1. a-SiO₂ functionalized with OH at 4.1 groups/nm², C atom (in C3H9Si; bonded to 3 H and Si; one of 3 alike) of the adsorbed product of the step O-H* + SiMe3Cl → O-SiMe3* + HCl, θ = 0.69 nm⁻²: r2SCAN ΔSCF on r2SCAN+rVV10 geometries (remark: its lab check passed, but had no case like this; one small patch, and a learned potential made the glass; the surface is metastable, as it has a lower form; the product may have lower forms) EB(C 1s) (adsorbate-free surface E_vac = 0, calibrated to one experimental line) 289.76 eV
2. AB-type thermal ALD process for Ru on Ru(0001) (A = Ru(MeCp)2, B = O₂), doses: 10 Pa for 2 s then 100 Pa for 10 s, with 5 s purges: a mean-field microkinetic model on r2SCAN+rVV10//rev-vdW-DF2 (worse than guessing on published processes) (remark: this model missed its lab check; the model has no sink for the precursor's carbon, so any that stays limits growth) onset temperature of the ALD window in a scan from 50 to 400 °C 350 °C
3. model native oxide of W: a-WO₃, 4.1 OH nm⁻², reaction O-H* + MoCl5 → O-MoCl4* + HCl at a full inhibitor layer of (dimethylamino)trimethylsilane (bound by SiMe3(NMe2) + H* → SiC3H9* + C2H7N; 2.7 per nm²), less one molecule per cell,, surface cell area 1.46 nm², p = 10 Pa: transition-state theory on HSE06-D3(BJ)//r2SCAN+rVV10 (remark: not checked against measurements; a product has no bond to the surface, and might desorb; a surface atom is drawn up, over an unknown barrier; from a constrained structure, not a true saddle; its electronic state is in doubt; may be too low, as electrons probably enter the slab's coarsely sampled conduction band; one patch of a glass that a learned potential made; with estimated vibrations) log10 of the net turnover frequency in s⁻¹ at 250 °C, neglecting competing reactions -6.9, log10 of the net turnover frequency in s⁻¹ at 400 °C, neglecting competing reactions -5.5, log10 of the net turnover frequency in s⁻¹ at 550 °C, neglecting competing reactions -4.5
4. gas-phase negative ion formation via e⁻ + SeOF → SeF + O⁻: PBE0-D3(BJ)//ωB97X-D3(BJ) (remark: not checked against measurements) reaction threshold energy from thermochemistry at 0 K 2.98 eV
5. native copper oxide modeled as Cu₂O(100) with 5.6 bridging OH nm⁻², reaction O-H* + Ru(cymene)(chd) → O-Ru(cymene)(chd·H)* (Ru(cymene)(chd) = (1,3-cyclohexadiene)(p-cymene)ruthenium), 1.43 nm² periodic slab model: optB88-vdW//r2SCAN+rVV10 (remark: not checked against measurements) adsorbed-product state energy with respect to the isolated reactants -0.55 eV
6. amorphous HfO₂ with 6.7 OH per 100 Å² of surface, reaction [C2H5O]* + Ru(tmm)(CO)3 → [C2H5O]Ru(tmm)(CO)2* + CO (Ru(tmm)(CO)3 = tricarbonyl(trimethylenemethane)ruthenium) at a full inhibitor layer of ethanol (bound by EtOH + OH* → C2H5O* + H2O; 5.9 per nm²), less one molecule per cell,, surface cell area 1.19 nm², p = 10 Pa: transition-state theory on r2SCAN+rVV10 (remark: not checked against measurements; a higher saddle may lie on the way; from a constrained structure, not a true saddle; one patch of a glass that a learned potential made; the constraint may raise the top; with estimated vibrations) log10 of the net turnover frequency in s⁻¹ at 150 °C, neglecting competing reactions -32.3, log10 of the net turnover frequency in s⁻¹ at 250 °C, neglecting competing reactions -26.3, log10 of the net turnover frequency in s⁻¹ at 350 °C, neglecting competing reactions -22.1
7. antipolar orthorhombic (Pbca) HfO2 with In on 12.5% of the cation sites and Ta on 12.5% of the cation sites, stress-free, one quasi-random Hf24In4Ta4O64 cell: HSE06 on r2SCAN+rVV10 geometries (remark: not checked against measurements) theoretical band gap Eg (counting any defect levels) 5.20 eV
8. gas-phase ligand exchange between RuOF₄ and SiH₃N(CH₃)₂ to form RuO(N(CH₃)₂)F₃ and SiH₃F: ωB97X-D3(BJ) Ru-N distance (new bond, first product) 1.82 Å, Mayer bond order of the new Ru-N bond in the first product 1.20, Hirshfeld atomic charge of ruthenium in product 1 0.90 e, length of the newly formed Si–F bond in the second product 1.61 Å, Mayer bond order of the new Si-F bond in the second product 1.06, q(Si) (Hirshfeld, second product) 0.43 e
9. gas-phase dissociative ionization e⁻ + RuCp(allyl) → Ru(allyl)⁺ + Cp + 2 e⁻: B2GP-PLYP-D3(BJ)//ωB97X-D3(BJ) (remark: not checked against measurements) reaction threshold energy from thermochemistry at 0 K 11.29 eV
10. HF-induced Si–Si bond breaking in water at a Si(OH)₂-Si edge position of the H-passivated Si10 cage mimicking Si(100), 3 extra explicit H2O, [etchant] = 1 M, associative pathway: LC-ωPBE-D3(BJ)/SMD//B3LYP-D4 (remark: this method missed its lab check; the vibrations don't confirm a saddle) Gibbs free energy of TS2 (Si–Si bond cleavage) relative to the separated reactants at 25 °C 78.9 kJ/mol
11. Mn substituting for Si at the (110) twin boundary in MnP-type NiSi, 1.47 solute atoms per nm²: LDA + Landauer transport (remark: the same calculation in r2SCAN missed its lab check on pure metals' clean boundaries; what a magnetic solute adds depends strongly on the functional; may not be converged) additional specific resistance due to the solute 0.17 fΩ m², specific resistance (resistance × area) 1.31 fΩ m², mean probability of electron backscattering at the interface 44.9 %, ballistic Landauer conductance per unit area 0.3417 ×10¹⁵ S/m²
12. gas-phase dissociative electron attachment e⁻ + OtBu → tBu⁻ + O, parent molecule: tert-butoxyl radical: PBE0-D3(BJ)//ωB97X-D3(BJ) (remark: not checked against measurements) reaction threshold energy from thermochemistry at 0 K 4.10 eV
13. a-InGaZnO₄ model prepared by cooling at 270 K/ps, O atom (bonded to 2 In and 2 Zn; 3.00 Å from the defect) at an O vacancy holding one H (charge -1; as H on metal; the missing O was bonded to 1 In, 1 Ga and 1 Zn; nearest metals Zn at 1.5 Å, Ga at 2.0 Å, In at 2.8 Å, In at 3.2 Å and Ga at 3.3 Å): LAK on r2SCAN geometries (remark: such values missed their lab check; a learned potential made the glass; it may ionize in a larger cell; metals trap two of the electrons, and in HSE06 such forms are almost never as stable as charge +1) NQCC C_Q for ¹⁷O -2.14 MHz
14. atomic H on GaN(0001) with OH on 75% and H₂O on 25% of the top Ga atoms, θ = 0.95 nm⁻²: rev-vdW-DF2//r2SCAN+rVV10 (remark: not checked against measurements; a self-trapped state could be lower; the gap nearly closes, so it's sensitive to the cell and method; distant slab atoms move, so it may depend on the cell's size; the slab has an unscreened polarization field; the surface is metastable, as it has a lower form) E_ads (negative for stable adsorption) -1.83 eV, adsorption energy referenced to half a gas-phase H₂ molecule 0.60 eV
15. thermal ALD of RhSi on Si-terminated MnP-type RhSi(011) (b < a < c) using Rh(CH₂CHCH₂)₃ followed by SiH₄ and then H₂, doses: 10 Pa for 2 s then 100 Pa for 10 s then 100 Pa for 10 s, with 5 s purges: a mean-field microkinetic model on RPBE//rev-vdW-DF2 (worse than guessing on published processes) (remark: this model missed its lab check; depends on steps whose barriers are unknown; growth from the precursor alone may be false; the precursor already loosens a ligand as it lands; the model has no sink for the precursor's carbon, so any that stays limits growth) onset temperature of the ALD window in a scan from 50 to 400 °C 150 °C
16. GaN in the sodium chloride structure with Zn occupying 6.25% of the cation positions and 2.08% of the N positions left vacant to balance the charge, cell and ions relaxed to zero stress, single Ga₄₅Zn₃N₄₇ SQS cell: r2SCAN+rVV10 (remark: not checked against measurements) a-axis lattice constant 4.222 Å